Q: What does DFT (r2SCAN) give for ZrZnGa2 (P4/mmm)?
A: The bulk modulus is 112 GPa.

Q: What does r2SCAN+U give for BiNiB3O7 (Aem2)?
A: The bulk modulus is 161 GPa.

Task: estimate the DFT (r2SCAN) result for fluorite-type uranium dinitride.
Answer: bulk modulus 270 GPa

Q: What does DFT (r2SCAN) give for SmBO3 (P-1)?
A: The bulk modulus is 86 GPa.